Computed values

When a slab cut parallel to the (110) plane of SrCa<sub>4</sub>Mg (about 8 Å thick (on the ordered crystal's own axes), with Cd for the outermost Ca) is calculated with rMS-RPBEl, the computed bandgap is 0.00 eV.
When the SrSn<sub>2</sub>Ge<sub>2</sub> (10-11) surface (P-3m1, #164) (10.6 Å film) is calculated with HSE06, the computed bandgap is 0.00 eV.